Calculated properties

Crystal  Case  Theory  Remark  Shortest Sb-Cl distance (center to ligand) [Å]  Longest Sb-Cl distance (center to ligand) [Å]  Sb-N distance [Å]  Cl-Sb-Cl angle [degrees]  Smallest Cl-Sb-N angle [degrees]  Largest Cl-Sb-N angle [degrees]
gaseous SbCl2(NEtMe)⁺  doublet, cation of: dichloro(ethylmethylamido)antimony  ωB97X-D3(BJ)  the ion is at best metastable  2.289  2.297  2.174  98  87  93